First-principles data

When the strontium lead chromium oxide SrPbCr₂O₈ [I4̄m2, no. 119] (on the lattice of SrCaCr2O8) is calculated with PET-OMAD-S (machine-learned potential), the elastic constant C11 is 150.9 GPa, the elastic constant C12 is 37.05 GPa, the elastic constant C13 is 54.63 GPa, the elastic constant C33 is 219.0 GPa and the elastic constant C44 is 19.13 GPa.